DFT results

- NaBaPdH3 in P63/mmc: r²SCAN Fröhlich α (holes) 2.11, E_bind of the hole polaron 80 meV, polaron effective mass mp* (holes) 1.3 mₑ, mean longitudinal optical phonon energy 37 meV
- Ca4P2Te in I-42d: r²SCAN+rVV10 rms vibrational amplitude of calcium along a single axis at T = 298 K 0.105 angstrom, rms vibrational amplitude of phosphorus along a single axis at T = 298 K 0.098 angstrom, rms vibrational amplitude of tellurium along a single axis at T = 298 K 0.093 angstrom
- SrZn2N2 in P-3m1: r²SCAN rms vibrational amplitude of strontium along a single axis at T = 0 K 0.038 angstrom, rms vibrational amplitude of zinc along a single axis at T = 0 K 0.042 angstrom, rms vibrational amplitude of nitrogen along a single axis at T = 0 K 0.056 angstrom
- IrB2 in Pmmn: r²SCAN (remark: In frozen waves, with the same functional and other k-points, the mode nearest to the one at 77 cm⁻¹ lies at 62, so that frequency is doubtful) pressure shift rate of the highest-frequency vibrational mode 4.1 cm-1/GPa, −∂ln ν/∂ln V for the topmost phonon mode 1.56, lowest mode Grüneisen constant from 50 cm-1 upwards 1.02, bulk modulus (K) 283 GPa
- Y2MgPdO6 in P21/c, hole carriers: r²SCAN + SOC thermoelectric power at 600 K and a carrier density of 1e+18 cm⁻³ 767 μV/K, thermoelectric power at 600 K and a carrier density of 1e+19 cm⁻³ 568 μV/K, thermoelectric power at 600 K and a carrier density of 1e+20 cm⁻³ 372 μV/K, thermoelectric power at 600 K and a carrier density of 1e+21 cm⁻³ 183 μV/K
- NiSO4 in Pmn21: r²SCAN+U rms vibrational amplitude of Ni in the a direction at 298 K 0.074 angstrom, u_rms(Ni) along b at 298 K 0.078 angstrom, Ni c-axis RMS displacement at 298 K 0.074 angstrom, rms vibrational amplitude of S in the a direction at 298 K 0.067 angstrom, u_rms(S) along b at 298 K 0.063 angstrom, S c-axis RMS displacement at 298 K 0.066 angstrom
- LaP7 in P21/c: r²SCAN atomic volume 20.7 Å3/atom
- TaGa2Al in I-4m2: PBEsol + SOC resistivity ρ at 300 K 31.0 uOhm cm
- LaIr2O6 in P-31m: r²SCAN magnetization M 0.00 μB/atom
- BaV2O5 in Pmmn: r²SCAN+U and HSE06 electronic dielectric constant 3.77, ε0 − ε∞ 5.76, refractive index (RI) 1.94, birefringence magnitude 0.051, below-bandgap Fresnel reflectance 0.102, αel 13.3 Å³ per formula unit
- Sr2MgBiSb in Cmc21, at 300 K: r²SCAN+rVV10 third-order anharmonic force in classically sampled thermal configurations as a percent of the harmonic force 18, percent 4-phonon contribution to τ⁻¹ of heat-carrying phonons 12, percentage of κ_lat carried by phonon coherences 5
- Rb3TaO4 in Pnma: r²SCAN rms vibrational amplitude of O in the a direction at 298 K 0.169 angstrom, u_rms(O) along b at 298 K 0.165 angstrom, O c-axis RMS displacement at 298 K 0.173 angstrom
- CaCuAsO4 in Imma: r²SCAN + SOC ratio of electrical conductivity to relaxation time at 900 K without doping 9.6e-05 ×10¹⁸ per Ω m s
- AgCd2GaSe4 in I-42m, free carriers (electrons): r²SCAN + SOC thermoelectric power at 900 K and a carrier density of 1e+18 cm⁻³ -351 μV/K, thermoelectric power at 900 K and a carrier density of 1e+19 cm⁻³ -174 μV/K
- SiO2 in C2221: r²SCAN (remark: signs depend on the cell's orientation) second-order nonlinear coefficient d14 0.17 pm/V
- CsNH2SO3 in P21/c: r²SCAN vibrational frequency with the highest IR intensity 1243 cm-1, intensity of the strongest infrared line 461 km/mol, IR intensity summed over all modes 3747 km/mol, maximum polar-mode LO frequency ωLO 3443 cm-1
- CrAsSe3 in Pnma: r²SCAN+rVV10 max. phonon frequency 290 cm-1, highest long-wavelength LO phonon frequency ωLO 289 cm-1, first moment of the normalized phonon density of states 164 cm-1, Debye temperature from the mean phonon frequency 314 K, maximum phonon gap width Δω_max 0 cm-1, phonon zero-point energy EZP 30.4 meV atom⁻¹
- CuTaS3 in Pnma, T = 600 K: r²SCAN phonon frequency below which 50% of the heat is carried for a grain size of 100 nm 51 cm-1, phonon frequency below which 90% of the heat is carried for a grain size of 100 nm 118 cm-1
- Zr3AlN in Cmcm: r²SCAN average phonon frequency of the Zr atoms 177 cm-1, average phonon frequency of the Al atoms 270 cm-1, average phonon frequency of the N atoms 463 cm-1
- CuMgCoO4 in Imma, T = 300 K: r²SCAN+U cutoff frequency for 50% of the phonon heat transport 87 cm-1, cutoff frequency for 90% of the phonon heat transport 209 cm-1
- CuGaCl4 in P-42c: r²SCAN (remark: signs depend on the cell's orientation) ionic Pockels tensor component r41^ion -3.42 pm/V, ionic Pockels tensor component r63^ion -1.87 pm/V
- beta-Si3N4 in P63/m: r²SCAN hole Fröhlich polaron binding energy 166 meV, electron polaron binding energy (Fröhlich model) 127 meV
- Sc4SeS5 in C2/m, at 600 K: r²SCAN a-axis lattice thermal conductivity of a single 100 nm grain 1.8 W/m-K, single-grain lattice thermal conductivity κl (b axis, 100 nm grain) 3.4 W/m-K, κL ∥ c (within one 100 nm grain) 1.2 W/m-K
- Zn2P2Se6 in R-3: r²SCAN+rVV10 phonon free energy at 50 K 33 meV atom⁻¹, phonon free energy at 100 K 28 meV atom⁻¹, phonon free energy at 200 K 6 meV atom⁻¹, phonon free energy at 298 K -26 meV atom⁻¹, phonon free energy at 600 K -167 meV atom⁻¹, phonon free energy at 1000 K -412 meV atom⁻¹
- BaInAlF6 in P3m1, hole carriers: HSE06 + SOC thermoelectric power at room temperature and a carrier density of 1e+18 cm⁻³ 680 μV/K, thermoelectric power at room temperature and a carrier density of 1e+19 cm⁻³ 483 μV/K, thermoelectric power at room temperature and a carrier density of 1e+20 cm⁻³ 289 μV/K, thermoelectric power at room temperature and a carrier density of 1e+21 cm⁻³ 127 μV/K
- Ca2V2O7 in C2/m: HSE electronic dielectric constant 3.30, refractive index (RI) 1.82, birefringence magnitude 0.061, below-bandgap Fresnel reflectance 0.084, αel 16.7 Å³ per formula unit
- MnTi2O5 in C2/c, T = 300 K: r²SCAN+U κph ∥ a 5.8 W/m-K, b-direction phonon thermal conductivity kph 5.1 W/m-K, phonon thermal conductivity parallel to c 6.1 W/m-K
- alpha-Hg2MoO4 in C2/c: r²SCAN and r²SCAN+rVV10 electronic dielectric constant 6.31, ε0 − ε∞ 10.6, refractive index (RI) 2.51, birefringence magnitude 0.590, below-bandgap Fresnel reflectance 0.185, αel 17.0 Å³ per formula unit
- Sr2Pb3 in P4/mbm: r²SCAN ρ (I ∥ a) at room temperature 59 uOhm cm, c-axis resistivity at room temperature 76 uOhm cm
- Cs2SnAs2 in Ibam: r²SCAN + SOC (remark: The undoped crystal's own electrons and holes change the coefficient by 10 μV/K or more up to 10¹⁸ per cm³ at 900 K, and the second set's often at heavier doping and lower temperature too. Those values hang on the gap, and on giving electrons and holes the same relaxation time. r2SCAN usually makes a gap too narrow. HSE06 gives these bands a gap of 1.68 eV) undoped Seebeck coefficient at 900 K in the density-of-states scattering model 204 μV/K
- Y2HfO5 in Pnma: r²SCAN vibrational frequency with the highest IR intensity 320 cm-1, intensity of the strongest infrared line 953 km/mol, IR intensity summed over all modes 7645 km/mol, maximum polar-mode LO frequency ωLO 771 cm-1
- BaCaSbF7 in P21/c: r²SCAN max. phonon frequency 510 cm-1, first moment of the normalized phonon density of states 215 cm-1, Debye temperature from the mean phonon frequency 413 K, maximum phonon gap width Δω_max 18 cm-1, phonon zero-point energy EZP 40.1 meV atom⁻¹, cv at 298 K 0.518 J/(g K)